Calculated properties

Crystal; Symmetry; Functional; Remark; Formation enthalpy [eV/atom]
NbMo5IrPt; Pmm2; revPBE; doubtful: it includes the strain energy of another functional's geometry; -0.1
barium calcium titanium oxide BaCaTi2O6; P4/mmm, no. 123; WC; doubtful: it includes the strain energy of another functional's geometry; -3.2